| crystal | case | functional | remark | Et − Ev (+2/0), 4H-SiC [eV] |
|---|---|---|---|---|
| a Si vacancy with added H near the interface of nitrided SiO2 on 4H-SiC(11-20) | 2.2 Å into the 4H-SiC from interface 1 | HISS | one site in one model; the passivant doesn't stay bonded at the defect; the defect moves or rebonds away from this site; includes a wider rearrangement of the stack; its depth differs with its charge; a broken-symmetry spin state; the same calculation in HSE06 missed its lab check | 0.98 |